Calculated properties

When yttrium monosilicide (YSi) (Cmcm, orthorhombic) (at stoichiometry) is calculated with RPBE + transition-state theory with r²SCAN vibrations (remark: the same calculation in r2SCAN missed its lab check on diffusion in compounds; a lower path may exist), the Arrhenius activation energy at 300 °C of the net-transport (not tracer) diffusivity of Si (along c) is 2.75 eV, the log10 of the net-transport (not tracer) diffusivity of Si in cm²/s at 100 °C (along c) is -38.2, the log10 of the net-transport (not tracer) diffusivity of Si in cm²/s at 300 °C (along c) is -25.3 and the log10 of the net-transport (not tracer) diffusivity of Si in cm²/s at 400 °C (along c) is -21.7. We ran r²SCAN + transition-state theory with r²SCAN vibrations on Hf2Si (I4/mcm) (0.2 at.% excess Si) (remark: this method missed its lab check on diffusion in compounds; a lower path may exist) and found that its Arrhenius activation energy at 300 °C of the net-transport (not tracer) diffusivity of Si (in the basal plane) is 4.51 eV, its log10 of the net-transport (not tracer) diffusivity of Si in cm²/s at 100 °C (in the basal plane) is -62.5, its log10 of the net-transport (not tracer) diffusivity of Si in cm²/s at 300 °C (in the basal plane) is -41.3, its log10 of the net-transport (not tracer) diffusivity of Si in cm²/s at 400 °C (in the basal plane) is -35.4, its prefactor of the net-transport (not tracer) diffusivity of Si (in the basal plane) is 0.02 cm²/s and its activation volume of the net-transport (not tracer) diffusivity of Si (in the basal plane) is 0.37 atomic volumes.